DFT (LDA) run on BeMg₃Hg₃Te₇ [R3m] finished: volume = 31.4 Å³/atom
DFT (PBEsol) run on NiWO4 [P2/c], -1.2% uniaxial strain along [001] (remark: doubtful) finished: hole mass (harmonic mean over directions) = 1.661 m_e
DFT (r2SCAN) run on Pt2PdNiSi4 [Pm], at 12 GPa finished: density of states within about 0.2 eV of the Fermi level = 0.241 states/eV per atom
DFT (PBE) run on ordered Hf₀.₃₇₅Ti₀.₆₂₅N [Pmmm], -0.8% uniaxial deformation along [100] finished: lattice constant a = 4.344 Å, lattice constant b = 4.390 Å, lattice constant c = 8.786 Å, density = 8.790 g/cm³, mean distance to the nearest neighbour = 2.154 Å, shortest distance from Hf to its first shell of neighbours = 2.166 Å
DFT (r2SCAN) run on TiAlN₂ [P4/mmm] finished: elastic constant C13 = 166.1 GPa, elastic constant C33 = 457.2 GPa, elastic constant C44 = 213.0 GPa
DFT (LDA) run on Cu3Au-type La3In [Pm-3m] (remark: doubtful) finished: mean Fermi velocity = 2.984 10⁵ m/s
DFT (PBE) run on Mo2FeGe2 [Pnnm] finished: formation energy = 0.09 eV/atom
DFT (r2SCAN) run on CuFeGe₂O₆ [C222] finished: largest spin moment on one atom = 3.980 μB
PBE+D3 run on zinc-blende GaP finished: formation energy = -0.43 eV/atom [experiment: formation enthalpy = -102.5 kJ/mol (zincblende, 300 K)]
DFT (LDA) run on Y₂BiO₂ [I4/mmm], under biaxial strain of +1.5% in the (001) plane, other dimensions fixed finished: energy relative to the unstrained cell = 6.092 meV/atom, mean in-plane stress, positive in tension = 3.292 GPa
DFT (PBEsol) run on SnAl [P6₃/mmc] finished: volume = 28.3 Å³/atom
PBE+D3(BJ) run on Ga2AlAs3 [Imm2], +1.6% biaxial strain in the (001) plane (remark: without LO-TO splitting) finished: highest zone-center phonon = 353 cm-1
r2SCAN+rVV10 run on Sb2Te3 [R-3m], -1.5% biaxial strain in the (0001) plane finished: lowest optical phonon at the zone centre (negative if imaginary) = 48.09 cm⁻¹
DFT (r2SCAN) run on Fe₃Co₂Ni [P-3m1], ε_biax = +2.25% in the (0001) plane finished: magnetic moment = 2.23 μB/atom
DFT (LDA) run on ordered InP₀.₅As₀.₅ [P3m1], ε_biax = +3% in the (0001) plane finished: volume = 27.2 Å³/atom
rev-vdW-DF2 run on ordered Ge₀.₇₅Sn₀.₂₅ [R3m] finished: formation energy = 0.05 eV/atom